## β-Si3N4(0001) surface with 6.0 NH2/nm² and 6.0 NH/nm², reaction N-Zr(NMe2)3* + N2H4 → N-Zr(NMe2)2(NHNH2)* + HNMe2 (co-reactant's ligand exchange; following N-H* + Zr(NMe2)4 → N-Zr(NMe2)3* + HNMe2; the grafted Zr is bonded to one NH and one NH2 of the surface), in-plane supercell area of 1.50 nm²
r²SCAN+rVV10 results
saddle-point distance R(H···N) of the bond formed in the reaction: 1.34 Å
saddle-point distance R(Zr···N) of the bond formed in the reaction: 2.40 Å
TS bond length of the scissile N-H bond: 1.25 Å
TS bond length of the scissile Zr-N bond: 2.40 Å
lower bound on the magnitude of the TS imaginary frequency: 1068 1/cm

## MoS2, S primary knock-on atom (PKA), 2H phase, CN = 3 (Mo), 150-atom supercell, T = 0 K, r2SCAN+rVV10 lattice parameters, v₀ ∥ [-0.11 -0.89 1 -0.55], 104° from a bond axis, miss distance 1.1 Å to the S atom 4.7 Å ahead
r²SCAN molecular dynamics results
remark: not checked against measurements
TDE for any surviving defect: 13.7 eV
threshold displacement energy for Frenkel pair formation (not necessarily involving the struck atom): 13.7 eV

## amorphous indium gallium zinc oxide with an atomic ratio of In:Ga:Zn = 1:1:4, Ga atom (bonded to 4 O; 3.83 Å from the defect) at an O vacancy with one H 4.2 Å away (charge -1; as H on metal; the missing O was bonded to 4 Zn; the metals nearest to the vacant site are Zn at 1.5 Å, Zn at 1.7 Å, In at 2.1 Å, Zn at 2.7 Å and Zn at 3.3 Å)
r2SCAN meta-GGA results
remark: not checked against measurements; a learned potential made the glass; it may ionize in a larger cell; metals trap two of the electrons, and in HSE06 such forms are almost never as stable as charge +1; without the cell's charged background, about 0.2 eV higher per unit of positive charge; with the core hole its sign may differ
Ga 1s BE shift (initial state only) vs. mean Ga BE of the defect-free film: -0.06 eV
initial-state chemical shift of the Ga 1s XPS binding energy from the same atom's defect-free value: 0.06 eV

## zinc-blende SiGe (F-43m, no. 216), Ge vacancy neighboring P replacing Ge, ordered alloy, total magnetic moment 1 μB for q = 0 and 0 μB for q = -1
r2SCAN meta-GGA results
remark: the same atoms are lower as another defect; it has rearranged away from the named sites; a lower electronic state was found; from an extrapolated curve; such values missed their lab check
E_rel (q = 0, from the q = -1 geometry): 0.22 eV

## all-amorphous HfO2-on-In3GaZn2O8 stack, Zn atom (bonded to 4 O at 1.89 to 1.99 Å; 2.2 Å from the defect's centre; 5.0 Å into the amorphous In3GaZn2O8 from the interface) at interstitial H (charge +1; 3.2 Å into the amorphous In3GaZn2O8 from the interface) in a stack
r²SCAN ΔSCF on HSE06 geometries results
remark: atoms' shifts narrowly missed their lab check; one small model of the interface
Zn 2p binding energy shift with respect to the same atom without the defect: 0.51 eV

## hydroxylated α-Al2O3(0001) with a bridging OH density of 15.3 nm⁻², band of the O-H stretch of hydrogen-bonded OH bonded to two Al and Ru (the higher in wavenumber of 2 such; one mode per cell) at the reacting site after the step O-H* + RuCp2 → O-Ru(C5H5)* + CpH, in-plane cell area of 1.4 nm²
r²SCAN+rVV10 results
remark: such values missed their lab check in r2SCAN+rVV10; the product may have lower forms; rough for a hydrogen-bonded group
anharmonic frequency (Morse estimate): 3432 1/cm

## monoclinic HfO2, S replacing O neighboring Ba replacing Hf, charge +1, spin 1/2, on the O site with 3 Hf at a mean 2.08 Å, about C1 symmetry, nucleus: O with 4 Hf at 2.12 to 2.29 Å and 1 O at 2.44 Å, 2.78 Å from the atom with the most spin
r²SCAN on HSE06 geometries results
remark: this charge is never the stable one
nuclear quadrupole coupling constant of ¹⁷O: -1.17 MHz
Voronoi spin population of the atom: 0.015 electrons

## amorphous indium gallium zinc oxide with an atomic ratio of In:Ga:Zn = 1:3:2, O atom (bonded to 2 Ga and 1 Zn; 3.62 Å from the defect) at an O vacancy holding one H (charge -1; as H on metal; the missing O was bonded to 2 Ga and 2 Zn; nearest metals Ga at 1.8 Å, Zn at 2.2 Å, Ga at 2.4 Å, Zn at 3.3 Å and Ga at 3.6 Å)
r2SCAN meta-GGA results
remark: such values missed their lab check; a learned potential made the glass; metals trap two of the electrons, and in HSE06 such forms are almost never as stable as charge +1
NQCC C_Q for ¹⁷O: 4.41 MHz
quadrupolar asymmetry: 0.15